Computed values

compound  symmetry  method  net magnetization [μ_B/atom]
KCl4F5  I4/m, #87  DFT (r2SCAN)  0.00
MoB2O6  P2, #3  DFT (r2SCAN)  0.00
PtGa2Te4  P21/m  r2SCAN+rVV10  0.00
CoWO7Se  Pmn21, #31  r2SCAN+U+rVV10  0.00